monoclinic Pt1 S1 Se1 (space group No. 12); rVV10; calculated E_gap: 0.00 eV
triclinic Pt3 Se5 Te5 V2 (space group No. 1), neutral native Te interstitial (Te_i), supercell size: 30 atoms, reference: pure elements; r2SCAN+rVV10 (remark: doubtful: it includes the strain energy of another functional's geometry); E_form: 2.99 eV
tetragonal Ru5 V4 Zr1(110) surface (space group No. 123), t_film = 6.3 Å; GAM; vacuum work function: 4.31 eV
orthorhombic C1 Ca1 P1 Ru2(100) surface (space group No. 63), t_film = 7.5 Å; mBEEF; calculated E_gap: 0.00 eV
hexagonal Co6 Fe1 P4 (space group No. 187), Ni on the Co site (Ni_Co) (4-fold site), 1 out of 18; DFT-PBEsol (remark: not the ground state); DOS within ~0.4 eV of EF: 0.801 states/eV per atom; spin polarization near EF: -36.20 %; net μ_spin per cell: 6.263 Bohr magnetons; maximum site-projected spin moment: 2.602 Bohr magnetons
Zr2GaC (space group P63/mmc), (11-20) surface, 8.2 Å film; DFT-PBEsol; mean nearest-neighbor separation: 2.291 Å; height difference between the highest and lowest nuclei in the film: 6.473 Å; shortest interatomic distance: 2.157 Å
orthorhombic Co1 Fe2 Ge8 Ni1 (space group No. 71); DFT-HSE06; calculated E_gap: 0.00 eV
Zr2NbSi2 (space group P4/mbm); r2SCAN+D3(BJ)-ATM (remark: doubtful: it includes the strain energy of another functional's geometry); E_form: -0.94 eV atom⁻¹
cubic Bi3 Yb4 (space group No. 220), neutral C interstitial (C_i), supercell size: 28 atoms, chemical potential limit: Yb-rich; DFT-r2SCAN (remark: doubtful); E_form: 3.01 eV
trigonal K1 Na1 Rb1 Sb1 (space group No. 164); DFT-PBEsol; cell volume per atom: 38.5 Å3/atom
tetragonal In2 Ti1 Zn1 (space group No. 123), Li on the Zn site (Li_Zn), 1 out of 8; DFT-r2SCAN; DOS within ~0.4 eV of EF: 0.357 states/eV per atom
calcium hydride iodide (CaHI), 2D form; SCAN; conduction band minimum below the vacuum level: 2.47 eV
ZrCo4Au (space group F-43m), Ir substituting for Co, 1 in 16; DFT-PBEsol (remark: doubtful); net μ_spin per cell: 18.45 Bohr magnetons
tetragonal Ge2 Zr3 (space group No. 127), neutral Zr vacancy (V_Zr) (6-fold site), supercell size: 30 atoms, chemical potential limit: Zr-rich; MACE-MPA-0 (machine-learned potential); E_form: 3.42 eV
orthorhombic Co6 Mg1 Zn6 (space group No. 71), neutral Co antisite on the Zn site (Co_Zn) (site 2 of 3), supercell size: 26 atoms, reference: pure elements; DFT-HSE06 (remark: doubtful: it includes the strain energy of another functional's geometry); E_form: 0.45 eV
Hf2 In3 Zr1, film, in (010) orientation,, approximately 13 Å in thickness, {110}-oriented in the parent tetragonal frame, gallium in place of the outermost indium; DFT-HSE06; vacuum work function: 3.77 eV
triclinic C6 Ta2 V3 W1 (space group No. 2), Ti on the vanadium site (Ti_V) (site 2 of 2), 1 out of 6; v2-sregTM; DOS within ~0.4 eV of EF: 0.407 states/eV per atom
tetragonal Ba3 O4 Pt1 (space group No. 139), Li on the Pt site (Li_Pt), 1 out of 4; DFT-PBEsol; energy of substitution: 0.04 eV
kotulskite (palladium monotelluride) (space group No. 194), (10-10) surface plane, t_film = 10.8 Å; SOGGA; DOS within ~0.2 eV of EF: 0.462 states/eV per atom
tetragonal Ge1 Mg2 Si1 Sr2 (space group No. 99); AM05; DOS within ~0.4 eV of EF: 0.170 states/eV per atom
tetragonal Nb3 Pd2(101) surface (space group No. 139), t_film = 11.0 Å; DFT-HSE06; calculated E_gap: 0.00 eV
Laves phase RbBi2, In on the Bi site (In_Bi), 1 out of 16; r2SCAN+rVV10 (remark: doubtful: it includes the strain energy of another functional's geometry); energy of substitution: 0.53 eV
monoclinic O8 Si3 Zn2 (space group No. 12); HISS; calculated max. energy gap near EF: 6.042 eV; calculated HOMO-LUMO gap: 6.042 eV
trigonal Ba1 Cd2 N2 (space group No. 164); DFT-r2SCAN; cell volume per atom: 18.0 Å3/atom